Computed values

compound & case & method & remark & result \\
\hline
antipolar orthorhombic (Pbca) HfO2 with Al on 12.5% of the cation sites and F on 6.25% of the anion sites & stress-free, one quasi-random Hf28Al4O60F4 cell & r2SCAN+rVV10 & not checked against measurements; a more distorted form of the stress-free polar phase is lower & energy relative to the polar Pca21 phase -2.5 meV per formula unit \\
Ir(CO)$_2$ on Ir(211) & - & RPBE//rev-vdW-DF2 & the same calculation in rev-vdW-DF2 missed its lab check & formation energy (against Ir(s), CH4(g), H2O(g) and H2(g)) 2.10 eV \\
tetragonal (P42/nmc) HfO2 with Ta on 3.12% of the cation sites and N on 1.56% of the anion sites & stress-free, one quasi-random Hf31TaO63N cell & HSE06 on r2SCAN+rVV10 geometries & not checked against measurements; the tetragonal cell is distorted, and is tetragonal only on average & highest filled level relative to the polar Pca21 phase's (aligned at the anions) -0.24 eV; lowest empty level relative to the polar Pca21 phase's (aligned at the anions) 0.14 eV \\
an O vacancy near the interface of SiO2 on Si0.75Ge0.25(110) strained to Si & 0.6 Å into the amorphous SiO2 from interface 2, at a site bonded to 2 Si & HSE06 & one site in one model; shallow levels aren't counted & stable charge across the gap of Si0.75Ge0.25 0.00 e \\
3 ML film of MoSe$_2$ with layer sequence (AbA)(BcB)(CaC) & stacking listed bottom to top, anions in uppercase & optB86b-vdW & not checked against measurements & lattice constant (fixed at the lone layer's) 3.291 Å; interlayer binding energy (per interface) 24.95 meV/Å²; electrostatic potential step (vacuum above minus below) -104.3 mV; out-of-plane 2D polarization (positive upward) -0.923 pC/m \\
bare Cu(111) & reaction AlMe2(OiPr) → AlMe(OiPr)* + Me* (AlMe2(OiPr) = isopropoxodimethylaluminium) at a full inhibitor layer of acetylacetone (enol) (bound by Hacac → C5H7O2* + ½ H2; 2.7 per nm²), less one molecule per cell,, 1.48 nm² cell, gas at 10 Pa & transition-state theory on optB88-vdW//r2SCAN+rVV10 & not checked against measurements; a lower path may exist; from a constrained structure, not a true saddle; the inhibitors move aside, over an unknown barrier; the product can fall back, so it assumes a further step that takes 1 s; with estimated vibrations & log10 of the net rate per site in s⁻¹, ignoring competing reactions (150 °C) -10.3; log10 of the net rate per site in s⁻¹, ignoring competing reactions (250 °C) -8.3; log10 of the net rate per site in s⁻¹, ignoring competing reactions (350 °C) -7.2 \\
amorphous InGaZnO4 (cooled at 3 K/ps) & Ga atom (bonded to 5 O; 3.76 Å from the defect) at interstitial H (charge -1; as a hydroxyl; nearest metals Ga at 2.4 Å, Zn at 2.5 Å, Ga at 2.5 Å, Zn at 2.7 Å and Zn at 2.8 Å) & r2SCAN & not checked against measurements; a learned potential made the glass; it may ionize in a larger cell; metals trap two of the electrons, and in HSE06 such forms are almost never as stable as charge +1; includes a lasting rearrangement of the glass; without the cell's charged background, about 0.2 eV higher per unit of positive charge; with the core hole its sign may differ & initial-state Ga 1s binding-energy shift (relative to its element's mean in the defect-free film) -0.17 eV; initial-state Ga 1s binding-energy shift (relative to the same atom without the defect) -0.18 eV \\
a-InGaZnO (In:Ga:Zn = 2:2:1) & O atom (bonded to 3 In and 1 Zn; 3.22 Å from the defect) at interstitial H (charge -1; as a hydroxyl; nearest metals Ga at 2.7 Å, In at 2.7 Å, In at 2.8 Å, In at 2.9 Å and In at 3.1 Å) & r2SCAN & not checked against measurements; a learned potential made the glass; metals trap two of the electrons, and in HSE06 such forms are almost never as stable as charge +1; without the cell's charged background, about 0.2 eV higher per unit of positive charge; with the core hole its sign may differ & initial-state O 1s binding-energy shift (relative to its element's mean in the defect-free film) -0.17 eV; initial-state O 1s binding-energy shift (relative to the same atom without the defect) 0.25 eV \\